formula, space group, theory, theoretical band gap [eV]
HgScO2, P2/m, HSE06, 2.9
LaAsS, No. 62, HSE06, 0.6
SrMn15TeS15, R3m, HSE06, 2.6
MgGe2S2, No. 164, HSE06, 1.3
Sc2Te3, No. 166, DD-RSH-CAM with spin-orbit coupling, 0.9
AgBiF4, I41/amd, HSE06, 4.8
PbAl2O4, P1, HSE06, 5.1
NaCaPO4, No. 62, HSE06, 6.7
TiGe2O6, No. 136, HSE06, 3.3
Hf3Zr5N8, R-3m, r2SCAN, 0.0
Sc4Zr3O12, R3, HSE06, 5.8
Ti3Ni, No. 223, r2SCAN, 0.0
Rb2AsSe2, No. 14, HSE06+D3, 2.6
CuMgSi2O6, No. 14, HSE06, 4.0
Cs2(SH)(SeH), P4/m, HSE06, 4.2
Hf15WO32, No. 1, r2SCAN, 1.7
Y2ScTiGe2, No. 63, r2SCAN, 0.0
CsC6O3NH4, No. 14, r2SCAN, 3.0
La8Ti8WTcSb6O48, No. 149, r2SCAN, 1.6
MgMn6Ge6, No. 65, r2SCAN, 0.0
Sr3PtHf2O9, No. 14, HSE06, 4.2
Mg5Tl2In12Si5Sb4P20, No. 121, r2SCAN, 0.5
HfZrO4, No. 119, HSE06, 5.7
RbLiO, No. 142, HSE06, 3.7